DFT results

Crystal  Space group  System  Theory  Remark  Result
an N vacancy near the interface of Al2O3 on GaN(0001)  -  0.9 Å into the GaN from interface 2, the N face, (000-1), of GaN against Al2O3, at a site bonded to 1 Al + 3 Ga  HISS  one site in one model; a metastable level in HSE06; the same calculation in HSE06 missed its lab check  (+2/+1) charge transition level above the VBM of GaN 1.14 eV
S at the Σ11 (113)[1-10] STGB in fcc Cu  -  substitutional (Cu replaced), solute loading 4.72 atoms per nm²  LAK + Landauer transport  the same calculation in r2SCAN missed its lab check on pure metals' clean boundaries; may not be converged  additional specific resistance due to the solute 0.718 fΩ m²; AR 0.785 fΩ m²; average probability of electron reflection 47.1 %; Landauer–Büttiker conductance per unit area 0.5996 ×10¹⁵ S/m²
amorphous mixed oxide of indium, gallium and zinc in the atomic proportions 4:2:3  -  O atom (bonded to 2 In, 1 Ga and 1 Zn; 2.70 Å from the defect) at interstitial H (charge -1; as H on metal; nearest metals In at 2.0 Å, In at 2.0 Å, In at 2.3 Å, Zn at 3.0 Å and Zn at 3.0 Å)  DFT (r2SCAN)  not checked against measurements; a learned potential made the glass; usually not the lowest form at this charge; includes a lasting rearrangement of the glass; without the cell's charged background, about 0.2 eV higher per unit of positive charge; with the core hole its sign may differ  O 1s binding energy shift in the initial-state approximation, relative to the O mean in the pristine film 0.15 eV; change in the atom's initial-state O 1s binding energy on introducing the defect -0.04 eV
loss of one I atom from adsorbed SiFI3 to the surface, forming SiFI2* and I*, on Si-terminated CoSi2(111)  -  -  harmonic transition-state theory on rev-vdW-DF2  this method missed its lab check on barriers  log10 k_fwd (s⁻¹) at 200 °C 7.3; log10 k_fwd (s⁻¹) at 300 °C 8.3; log10 k_fwd (s⁻¹) at 400 °C 9.0; common logarithm of the rate constant of the back reaction in s⁻¹ per site, at 300 °C and unit coverages -3.9; log10 γ at 300 °C, γ = reaction probability per gas-surface collision -3.7
Ru  #194  hop of a single Rh impurity into an adjacent Ru vacancy, 2.64 Å hop along (0.33, 0.67, 0.5) in fractional coordinates  r²SCAN + a wind-force scattering model  this method missed its lab check; its sign is often wrong in transition metals  electromigration wind-force coefficient K, Z*_wind × ρ, with j parallel to the jump vector (negative = force in the direction of electron flow) 53 uOhm cm; electron-wind coefficient K = Z*_wind ρ for current along c (negative for a push along the electron flow) 64 uOhm cm; K (Z_wind × ρ, electron wind), j ⊥ c, negative in the direction of electron flow 31 uOhm cm
H–Si(100)(2×1) with one Si–H bond per dimer atom  -  C atom (in C3H7Cl2Si; bonded to 3 H and C) of the adsorbed product of the step Si-H* + Si(nPr)Cl3 → Si-Si(nPr)Cl2* + HCl, adsorbate coverage of 0.85 per nm²  r²SCAN+rVV10  the product may have lower forms  C–H bond length 1.09 angstrom; C–C bond length 1.52 angstrom; vertical distance above the highest heavy atom of the adsorbate-free surface 3.6 angstrom
sapphire (Al2O3)  -  F incorporated on the O sublattice next to an Al monovacancy (F_{O}–V_{Al}), charge -2, atom: Al with 5 O at 1.84 to 1.93 Å and 1 F at 2.09 Å, 2.1 Å from the defect  PBEsol ΔSCF on r²SCAN geometries  such values missed their lab check, which had only other elements  Al 2p BE shift vs. pristine crystal -0.70 eV
surface step MoOCl4* + Si* → MoOCl3* + SiCl* on the (321) face of molybdenum  -  -  harmonic transition-state theory on RPBE//rev-vdW-DF2  close to its periodic image, so may depend on the cell's size; only an estimate, as no saddle converged; further bonds break past the saddle  200 °C forward rate constant per site at unit coverages, log10(k/s⁻¹) 8.2; 300 °C forward rate constant per site at unit coverages, log10(k/s⁻¹) 8.9; 400 °C forward rate constant per site at unit coverages, log10(k/s⁻¹) 9.5; common logarithm of the rate constant of the back reaction in s⁻¹ per site, at 300 °C and unit coverages 3.9